{"formula": "HfNi9Ge2", "sg": "P4/mmm", "xc": "r2SCAN", "mean Bader charge on hafnium atoms [e]": 1.59, "mean Bader charge on nickel atoms [e]": -0.22, "mean Bader charge on germanium atoms [e]": 0.20}
{"formula": "Tl3NbS4", "sg": "I-43m, #217", "xc": "r2SCAN+rVV10", "mean Bader charge on thallium atoms [e]": 0.61, "mean Bader charge on niobium atoms [e]": 1.90, "mean Bader charge on sulfur atoms [e]": -0.94}
{"formula": "La2Nb2O5Se2", "sg": "I4/mmm", "xc": "r2SCAN", "mean Bader charge on lanthanum atoms [e]": 1.95, "mean Bader charge on niobium atoms [e]": 2.44, "mean Bader charge on oxygen atoms [e]": -1.27, "mean Bader charge on selenium atoms [e]": -1.22}
{"formula": "TlAlI4", "sg": "P21/c", "xc": "r2SCAN+rVV10", "mean Bader charge on thallium atoms [e]": 0.64, "mean Bader charge on aluminum atoms [e]": 2.19, "mean Bader charge on iodine atoms [e]": -0.71}
{"formula": "Sr2NpO5(OH)", "sg": "P1, #1", "xc": "r2SCAN", "mean Bader charge on strontium atoms [e]": 1.65, "mean Bader charge on neptunium atoms [e]": 2.88, "mean Bader charge on oxygen atoms [e]": -1.13, "mean Bader charge on hydrogen atoms [e]": 0.61}
{"formula": "Zr4MoPd3", "sg": "P4/mmm, #123", "xc": "r2SCAN", "mean Bader charge on zirconium atoms [e]": 1.40, "mean Bader charge on molybdenum atoms [e]": -1.19, "mean Bader charge on palladium atoms [e]": -1.47}
{"formula": "BaPdZnAl", "sg": "R3m, #160", "xc": "r2SCAN", "mean Bader charge on barium atoms [e]": 1.18, "mean Bader charge on palladium atoms [e]": -1.87, "mean Bader charge on zinc atoms [e]": -0.32, "mean Bader charge on aluminum atoms [e]": 1.01}
{"formula": "La4BiSe3", "sg": "Pmmm, #47", "xc": "r2SCAN+rVV10", "mean Bader charge on lanthanum atoms [e]": 1.54, "mean Bader charge on bismuth atoms [e]": -1.62, "mean Bader charge on selenium atoms [e]": -1.52}